DFT results

PBEsol+U gives BaAuSeF (space group P4/nmm, no. 129) a mean electron effective mass of 0.20 m_e.

DFT-r2SCAN predicts that Na₂CaZnF₆ (space group Fm-3m, no. 225) has a mean electron effective mass of 0.57 m_e.

DFT-r2SCAN predicts that Ba₃TiSn₂O₉ (space group P-3m1, no. 164) has a mean electron effective mass of 0.49 m_e.

DFT-r2SCAN gives MgBeZn₄Se₂Te₄ (space group Cm, no. 8) a mean electron effective mass of 0.16 m_e.

DFT-PBEsol gives LiCd₂InTe₃Se (space group Cm, no. 8) a mean electron effective mass of 0.12 m_e.

HSE12s+SOC gives RbTlSe (space group R3m, no. 160) a mean electron effective mass of 0.42 m_e.

DFT-HSE06 predicts that Sn3AsO4F3 (space group R3) has a mean electron effective mass of 1.00 m_e.

vdW-DF3-opt2 predicts that Mg₄TeS₃ (space group P-43m, no. 215) has a mean electron effective mass of 0.29 m_e.